r2SCAN gives the (310) surface of Pt2Ge3 (space group Pnma) a work function of 4.73 eV.
r2SCAN predicts that the (10-12) facet of Ti3SnC2 MAX phase has a work function of 3.45 eV.
r2SCAN predicts that the (100) facet of Mn6Co5Ge (space group Cmmm) has a work function of 4.39 eV.
r2SCAN predicts that the (111) facet of iron trialuminide (space group P4_2/mnm) (no spin) has a work function of 4.24 eV.
r2SCAN predicts that the (150) facet of TaWB (space group Cmcm) has a work function of 4.79 eV.
r2SCAN predicts that the (110) facet of MnIrBr6 (space group C2/m) has a work function of 6.29 eV.
PBEsol gives the (10-10) facet of D019 Ti3In (space group P6_3/mmc) a work function of 4.21 eV.
r2SCAN gives the (0001) surface of MnGe2Te4 (space group R-3m) a work function of 4.83 eV.
r2SCAN predicts that the (103) facet of ZrWMo (space group Imma) has a work function of 3.87 eV.
r2SCAN predicts that the (21-31) facet of LaAu2Al3 (space group P6/mmm) has a work function of 4.10 eV.
r2SCAN predicts that the (11-21) facet of ZrFe3Si2 (space group P6/mmm) has a work function of 4.19 eV.
r2SCAN predicts that the (001) facet of Ti4Cd3 (space group I4/mmm) has a work function of 4.25 eV.
r2SCAN gives the (112) facet of ScTaB4 (space group Immm) a work function of 4.23 eV.
r2SCAN predicts that the (010) surface of Ba5SnI5 (space group C2/m) has a work function of 1.88 eV.
r2SCAN gives the (132) surface of LiMg3Ga3 (space group Cmcm) a work function of 3.86 eV.
r2SCAN predicts that the (111) surface of Ta4SiB (space group P4/mcc) has a work function of 3.86 eV.
r²SCAN+rVV10 predicts that the (102) surface of SrMgIn2 (space group Pnma) has a work function of 2.80 eV.
r2SCAN predicts that the (100) surface of Ti5Si4 (space group P41212) has a work function of 4.21 eV.
r2SCAN predicts that the (150) facet of NbMoB (space group Cmcm) has a work function of 4.52 eV.
r2SCAN gives the (001) facet of Cu2ZnMnTe4 (space group I-42m) a work function of 5.51 eV.
r2SCAN predicts that the (210) facet of antiperovskite Y3TlC has a work function of 2.98 eV.
r2SCAN gives the (010) surface of Nb5InC2 (space group Immm) a work function of 3.55 eV.
r2SCAN predicts that the (110) facet of full-Heusler Co2MnGa has a work function of 4.71 eV.
r2SCAN gives the (211) facet of Sm2Pd2In (space group P4/mbm) a work function of 3.42 eV.
r2SCAN predicts that the (310) facet of Zr3Ge2 (space group P4/mbm) has a work function of 3.78 eV.
r2SCAN predicts that the (201) surface of Ba3IrO7 (space group P4/mbm) has a work function of 5.06 eV.
r2SCAN gives the (212) facet of Ag4Zn3Al2 (space group P-1) a work function of 4.56 eV.
r2SCAN predicts that the (210) surface of Nb3Te (space group Pm-3n) has a work function of 3.94 eV.
r2SCAN predicts that the (0001) facet of Hf6C (space group P-31m) has a work function of 4.44 eV.
r2SCAN gives the (10-14) facet of PuNi3-type YNi3 a work function of 3.22 eV.
r2SCAN gives the (01-18) facet of Dy4P3 (space group R-3m) a work function of 3.34 eV.
PBEsol predicts that the (10-10) facet of Zr3O (space group R-3c) has a work function of 3.14 eV.